First-principles data

With r²SCAN, we obtain for V4PbSe8 (C2/m) a density of states at the Fermi energy including spin-orbit interaction of 0.38 per eV per atom.
Calculations on NpNiRbSe3 (P2_1/m) with r²SCAN+rVV10 yield a density of states at the Fermi energy including spin-orbit interaction of 0.31 per eV per atom.
Calculations on AlZnCu2Te4 (I-42m) with r²SCAN+rVV10 yield a density of states at the Fermi energy including spin-orbit interaction of 0.48 per eV per atom.
With r²SCAN, we obtain for AlIrZr4 (I422) a density of states at the Fermi energy including spin-orbit interaction of 0.82 per eV per atom and an E_coh (SOC) of 5.91 eV per atom.
Calculations on MoTaTi4 (C2/m) with r²SCAN yield a density of states at the Fermi energy including spin-orbit interaction of 1.19 per eV per atom.
With r²SCAN, we obtain for Th2PuP3 (Immm) a density of states at the Fermi energy including spin-orbit interaction of 0.52 per eV per atom.
Calculations on HfMnCuSe4 (Imma) with r²SCAN yield a density of states at the Fermi energy including spin-orbit interaction of 0.30 per eV per atom.
With r²SCAN, we obtain for SrAu3Sc4O12 (Im-3) a density of states at the Fermi energy including spin-orbit interaction of 0.45 per eV per atom.
With r²SCAN, we obtain for NbIrSi (Pnma) a density of states at the Fermi energy including spin-orbit interaction of 0.20 per eV per atom and an E_coh (SOC) of 6.72 eV per atom.
With r²SCAN, we obtain for SnGa2Y5 (I4/mcm) a density of states at the Fermi energy including spin-orbit interaction of 0.62 per eV per atom.
With r²SCAN, we obtain for Hf5N4 (R-3m) a density of states at the Fermi energy including spin-orbit interaction of 0.46 per eV per atom and an E_coh (SOC) of 7.15 eV per atom.
Calculations on Nb3Ta2B6 (Cmmm) with r²SCAN yield a density of states at the Fermi energy including spin-orbit interaction of 0.26 per eV per atom and an E_coh (SOC) of 7.33 eV per atom.
With r²SCAN, we obtain for Fe3Sb (Fm-3m) a density of states at the Fermi energy including spin-orbit interaction of 0.70 per eV per atom.
With r²SCAN, we obtain for Co4Pt3 (I4/mmm) a density of states at the Fermi energy including spin-orbit interaction of 0.79 per eV per atom and an E_coh (SOC) of 4.90 eV per atom.
With r²SCAN, we obtain for Mo7Ta3 (C2/m) a density of states at the Fermi energy including spin-orbit interaction of 0.47 per eV per atom.
Calculations on Ba2Ca3Pt2 (C2/m) with r²SCAN yield a density of states at the Fermi energy including spin-orbit interaction of 0.52 per eV per atom.
With r²SCAN, we obtain for HfZr2C2 (Immm) a density of states at the Fermi energy including spin-orbit interaction of 0.44 per eV per atom and an E_coh (SOC) of 7.32 eV per atom.
Calculations on ZnAu3Pd6 (P2_1/m) with r²SCAN yield a density of states at the Fermi energy including spin-orbit interaction of 0.67 per eV per atom.
With r²SCAN, we obtain for In3PtCa3Ge2 (P-62m) a density of states at the Fermi energy including spin-orbit interaction of 0.25 per eV per atom.
With r²SCAN, we obtain for Y2Au2Zn15 (R-3m) a density of states at the Fermi energy including spin-orbit interaction of 0.32 per eV per atom.
With r²SCAN, we obtain for Pt3SrGe2 (P6_3/mmc) a density of states at the Fermi energy including spin-orbit interaction of 0.40 per eV per atom.
Calculations on Al5IrY (P4/mmm) with r²SCAN yield a density of states at the Fermi energy including spin-orbit interaction of 0.23 per eV per atom and an E_coh (SOC) of 4.75 eV per atom.
Calculations on Al4Cu3PtY2 (P-4m2) with r²SCAN yield a density of states at the Fermi energy including spin-orbit interaction of 0.43 per eV per atom and an E_coh (SOC) of 4.57 eV per atom.
With r²SCAN, we obtain for CoTh2Si2 (C2/m) a density of states at the Fermi energy including spin-orbit interaction of 0.74 per eV per atom.
Calculations on AuGe (Fddd) with r²SCAN yield a density of states at the Fermi energy including spin-orbit interaction of 0.43 per eV per atom.
Calculations on HgNa3F6 (R3) with r²SCAN yield a density of states at the Fermi energy including spin-orbit interaction of 0.88 per eV per atom.
Calculations on Sn (Pm-3m) with r²SCAN yield a density of states at the Fermi energy including spin-orbit interaction of 0.47 per eV per atom.
Calculations on GaNi4Zr2Sb (P-3m1) with r²SCAN yield a density of states at the Fermi energy including spin-orbit interaction of 0.55 per eV per atom.
Calculations on Zn2TaTi2 (I4/mmm) with r²SCAN yield a density of states at the Fermi energy including spin-orbit interaction of 0.77 per eV per atom and an E_coh (SOC) of 4.06 eV per atom.
Calculations on Pt5TiP (P4/mmm) with r²SCAN yield a density of states at the Fermi energy including spin-orbit interaction of 0.55 per eV per atom and an E_coh (SOC) of 5.52 eV per atom.
Calculations on AuAgCa2 (Amm2) with r²SCAN yield a density of states at the Fermi energy including spin-orbit interaction of 0.63 per eV per atom.
With r²SCAN, we obtain for Al2ZnTa (I4/mmm) a density of states at the Fermi energy including spin-orbit interaction of 0.35 per eV per atom and an E_coh (SOC) of 4.27 eV per atom.